{"compound": "Sr2PbO4", "space_group": "Pbam", "method": "DFT-r2SCAN", "ρ_calc [g/cc]": 6.75, "formation energy with respect to competing phases [meV/atom]": -41, "atomisation energy per atom [eV/atom]": 4.81}
{"compound": "SnB4O7", "space_group": "P2/c", "method": "DFT-r2SCAN", "ρ_calc [g/cc]": 3.50, "formation energy with respect to competing phases [meV/atom]": 46, "atomisation energy per atom [eV/atom]": 6.31, "observed": "SnB4O7 (β, Pmn21): density 4.44 g/cm³ (calculated from X-ray cell)"}
{"compound": "orthorhombic SrSmInSeS3", "space_group": "Pnma", "method": "r2SCAN+rVV10", "remark": "4f moments left out", "magnetization M [μB per atom]": 0.00}
{"compound": "Sr7In", "space_group": "Cmcm", "method": "DFT-r2SCAN", "bulk modulus [GPa]": 14}